compound & system & method & remark & result \\
\hline
thermal ALD of Ni₂Si from cyclopentadienyl nickel nitrosyl followed by SiH₃CH₃ on the Ni-terminated δ-Ni₂Si(100) surface (cell axes ordered b < a < c) & doses: 10 Pa for 2 s then 100 Pa for 10 s, with 5 s purges & a mean-field microkinetic model on r2SCAN+rVV10//rev-vdW-DF2 (worse than guessing on published processes) & this model missed its lab check; the precursor already loosens a ligand as it lands; the model has no sink for the precursor's carbon, so any that stays limits growth; saturation is unsure, as dense layers rebuild the surface; no growth of Ni2Si, with solid C favoured; that may be false, as this functional puts deposition too far uphill; a gap in growth may be false, as a full layer can jam in the model & net GPC (Ni, 300 °C) 0.00 atoms/nm²; net GPC (Si, 300 °C) 0.00 atoms/nm²; net GPC (Ni, 400 °C) 0.00 atoms/nm²; net GPC (Si, 400 °C) 0.00 atoms/nm² \\
two-step thermal ALD cycle Ni(dmap)2 → Al(CH₃)₃ depositing Ni on Ni(111) & doses: 10 Pa for 2 s then 100 Pa for 10 s, with 5 s purges, dmap: 1-dimethylamino-2-propoxide & a mean-field microkinetic model on RPBE//rev-vdW-DF2 (worse than guessing on published processes) & this model missed its lab check; the model has no sink for the precursor's carbon, so any that stays limits growth; no growth of Ni, with solid C favoured; that may be false, as this functional puts deposition too far uphill & net GPC (Ni, 100 °C) 0.00 atoms/nm²; net GPC (Ni, 200 °C) 0.00 atoms/nm² \\
thermal ALD of NiSi on Ni/Si-terminated NiSi(010) (axes b < a < c) from Ni(iPr-amd)2, then SiH3CH3 & doses: 10 Pa for 2 s then 100 Pa for 10 s, with 5 s purges, iPr-amd: N,N'-diisopropylacetamidinate & a mean-field microkinetic model on optB88-vdW//rev-vdW-DF2 (worse than guessing on published processes) & this model missed its lab check; growth from the precursor alone may be false; the precursor already loosens a ligand as it lands; the model has no sink for the precursor's carbon, so any that stays limits growth; saturation is unsure, as dense layers rebuild the surface; no growth of NiSi, with solid Si3N4 favoured; that may be false, as this functional puts deposition too far uphill & net GPC (Ni, 300 °C) 0.00 atoms/nm²; net GPC (Si, 300 °C) 0.00 atoms/nm²; net GPC (Ni, 400 °C) 0.00 atoms/nm²; net GPC (Si, 400 °C) 0.00 atoms/nm² \\